Ti₂VCN₂ (I4mm), under 8 GPa | OFR2 | electronic DOS in a window of about ±0.4 eV centered on the Fermi energy: 0.474 states/eV per atom
Al₂SSe₂ (I4₁md), -3.6% uniaxial strain parallel to [110] | PBE0 | calculated VBM–CBM gap: 4.28 eV
Hf₂ReMn₃ (R-3m) | DFT (PBEsol) | electronic DOS in a window of about ±0.2 eV centered on the Fermi energy: 0.838 states/eV per atom | spin polarisation of the electronic states near the Fermi level: 29.89 % | G_Hill: 83.96 GPa | Hill Young's modulus EH: 223.1 GPa | elastic stiffness c11: 326.6 GPa | elastic stiffness c12: 139.8 GPa
Co₇Ni₅ (Pmm2), ε = +3% along [001], all other strain components zero | r2SCAN meta-GGA | calculated VBM–CBM gap: 0.00 eV
Y₂C electride, [0001], [11-20] shear strain component = +3.6% | r2SCAN meta-GGA | average nearest-neighbor distance ⟨dNN⟩: 2.482 Å | minimum first-shell coordination distance d_min of Y: 2.482 Å | longest Y bond length in the first coordination shell: 2.492 Å
Ba₂Lu₂O₅ (P4/mmm) | HISS+SOC | lowest optical phonon frequency at Γ (imaginary shown as negative): -35.71 1/cm
gamma-GeTe (Pnma), at 1 GPa | r2SCAN+rVV10 | unit cell dimension a: 11.81 Å | unit-cell parameter b: 4.177 Å | unit-cell parameter c: 4.177 Å | calculated density: 6.454 g/cc | average nearest-neighbor distance ⟨dNN⟩: 2.951 Å | change in cell volume: -4.183 % [expt.: GeTe (rhombohedral, low-temperature, R3m) at ambient pressure: density 6.2 g/cm³ (experimental density)]
WV2O6 (C2), spins ferromagnetic | HSE06 hybrid DFT (remark: doubtful: it includes the strain energy of another functional's geometry) | ΔHf: -2.29 eV/atom
CaMgV4O10 (Amm2) | vdW-DF-cx | net magnetic moment μ: 0.25 μ_B/atom
Mn3Ge (P63/mmc) | PET-OMat-S (machine-learned potential) | volume: 11.6 A^3/atom
1T''-VTe₂ (C2/m) | r2SCAN+D3(BJ) | unit cell dimension a: 14.30 Å | unit-cell parameter b: 3.581 Å | unit-cell parameter c: 9.125 Å | calculated density: 6.982 g/cc | average nearest-neighbor distance ⟨dNN⟩: 2.617 Å | β (conventional cell): 110.7 degrees
LaAuSbBi (Pmm2), -3% uniaxial strain parallel to [001] | r2SCAN meta-GGA | unit cell dimension a: 4.611 Å | unit-cell parameter b: 4.613 Å | unit-cell parameter c: 10.21 Å | calculated density: 10.20 g/cc | average nearest-neighbor distance ⟨dNN⟩: 3.089 Å | minimum first-shell coordination distance d_min of Bi: 2.975 Å